We ran r²SCAN on YbPtIn2 [Cmcm] and found that its mean Bader basin volume (Yb) is 17.3 Å³, its mean Bader basin volume (Pt) is 26.4 Å³ and its mean Bader basin volume (In) is 22.7 Å³.
When Cs2LiTlBr6 [Fm-3m] is calculated with r²SCAN+rVV10, the mean Bader basin volume (Cs) is 38.2 Å³, the mean Bader basin volume (Li) is 3.9 Å³, the mean Bader basin volume (Tl) is 18.9 Å³ and the mean Bader basin volume (Br) is 37.6 Å³.
We ran r²SCAN on Na2ZnF5 [Immm] and found that its mean Bader basin volume (Na) is 8.8 Å³, its mean Bader basin volume (Zn) is 7.2 Å³ and its mean Bader basin volume (F) is 15.5 Å³.
We ran r²SCAN on Ti10GaSb6 [P-31m] and found that its mean Bader basin volume (Ti) is 12.3 Å³, its mean Bader basin volume (Ga) is 21.7 Å³ and its mean Bader basin volume (Sb) is 27.9 Å³.
We ran r²SCAN on Pd4PtBi [C2/m] and found that its mean Bader basin volume (Pd) is 15.7 Å³, its mean Bader basin volume (Pt) is 18.2 Å³ and its mean Bader basin volume (Bi) is 17.7 Å³.
We ran r²SCAN on Ti6CrRh5 [Cmmm] and found that its mean Bader basin volume (Ti) is 9.7 Å³, its mean Bader basin volume (Cr) is 15.1 Å³ and its mean Bader basin volume (Rh) is 20.2 Å³.
We ran r²SCAN on NdZnPO [R-3m] and found that its mean Bader basin volume (Nd) is 17.7 Å³, its mean Bader basin volume (Zn) is 13.5 Å³, its mean Bader basin volume (P) is 25.1 Å³ and its mean Bader basin volume (O) is 14.9 Å³.
When Zr3Ni2IrAl3 [P-62m] is calculated with r²SCAN, the mean Bader basin volume (Zr) is 14.4 Å³, the mean Bader basin volume (Ni) is 22.5 Å³, the mean Bader basin volume (Ir) is 32.1 Å³ and the mean Bader basin volume (Al) is 9.3 Å³.